K2NiF5 (P212121) was studied in r²SCAN+U (remark: the magnetic order is undecided), where its maximum on-site magnetic moment equals 0.94 Bohr magnetons, its magnetic polarization J equals 0.00 T and its ferromagnetic stabilization energy relative to the lowest competing magnetic order equals 0.0 meV per magnetic atom.

Within r²SCAN+rVV10, K3BP2 (P21/c) is found to have a mass density of 1.77 g cm⁻³ and an E_coh of 3.23 eV per atom. In experiments on K3BP2 (monoclinic), the density is 1.802 g/cm³ (single crystal, X-ray density).

Within DFT (r2SCAN), LuCo2B2 (I4/mmm) is found to have a phonon-limited resistivity at 300 K along the most conductive direction (r2SCAN) of 10.28 μΩ cm, a resistivity anisotropy ρ_max/ρ_min (r2SCAN) of 1.33, an electrical resistivity due to phonon scattering at 77 K, calculated with Ziman's formula and the r2SCAN functional of 1.24 μΩ cm, a r2SCAN phonon-limited TCR at 300 K of 0.427 % per K, a Drude relaxation time at 300 K of 16.7 fs and a Drude plasma frequency calculated with r2SCAN of 4.88 eV.

Within DFT (r2SCAN), K2Li3InO4 (P-1) is found to have an average volume per atom of 13 Å3/atom.

Cu2AuPSe4 (Pmn21) was studied in DFT (r2SCAN), where its heat of formation equals -0.1 eV per atom.

CsB(OH)4 (P4212) (gap: G0W0) was studied in the Bethe-Salpeter equation (on r²SCAN's bands), where its lowest singlet exciton binding energy from the Bethe–Salpeter equation equals 1.090 eV, its first bright exciton energy above S1 equals 521 meV, its E(first non-dark singlet) − E(S1) equals 0.000 meV, its total oscillator strength of the lowest bright exciton equals 1.42 per nm³, its first bright exciton's oscillator strength in its most strongly absorbed polarisation equals 2.1 per nm³ and its singlet–triplet exchange splitting of the lowest exciton equals 170.7 meV.

LiCdZn (P3m1) was studied in r²SCAN, for the best-conducting or the mean polarisation, where its lowest plasmon energy for the most conductive or the average polarisation equals 9.34 eV.

Within DFT (r2SCAN), Cs11Lu5W12O49 (R3m) is found to have a net magnetization of 0.0 μB/atom.

Within DFT (r2SCAN), InCrF4 (P4/mmm) (remark: or more) is found to have a heaviest principal electron mass of 50 mₑ.

Within DFT (r2SCAN), ScCoC (P42/mmc) is found to have a maximum on-site magnetic moment of 1.24 Bohr magnetons, a magnetic polarization J of 0.00 T, an abs((N_↑ − N_↓)/(N_↑ + N_↓)) at EF of 0.0 % and a ferromagnetic stabilization energy relative to the lowest competing magnetic order of -46.2 meV per magnetic atom.

Pb3As2 (R-3m) was studied in rev-vdW-DF2, where its average volume per atom equals 29 Å3/atom.

cubic perovskite CsNbO3 was studied in r²SCAN+rVV10, where its heat of formation equals -2.6 eV per atom.

GeIr2Se3 (P21) (element: Ge) was studied in r²SCAN+rVV10, harmonic, where its r2SCAN+vdW rms vibrational amplitude of Ge per Cartesian direction at 298 K equals 0.060 Å.

Within r²SCAN, of the electrons alone, at long wavelengths, CsYZnTe3 (Cmcm) is found to have a birefringence Δn of 0.409 and an optical refractive index of 2.464.

Y2TlC (P63/mmc) was studied in r²SCAN+rVV10, where its mass density equals 7.21 g cm⁻³, its energy relative to competing phases equals 41 meV/atom, its E_coh equals 5.22 eV per atom and its density of states at the Fermi level equals 0.62 per eV per atom.

Within DFT (r2SCAN), VMnCo3Sn (C2/m) is found to have a heat of formation of -0.1 eV per atom.